Calculated properties

When HfZrB (P2/m) (+0.8% biaxial strain in the (001) plane) is calculated with PBEsol, the DOS near E_F (about ±0.4 eV) is 0.616 states/eV per atom, the strain-induced change in total energy is 1.847 meV per atom and the average in-plane stress (tensile positive) is 2.478 GPa.
We ran r²SCAN on Y2Pt4PbGa (P312) and found that its DOS near E_F (about ±0.4 eV) is 0.462 states/eV per atom and its energy relative to the P-3m1 ordering is -18.05 meV per atom.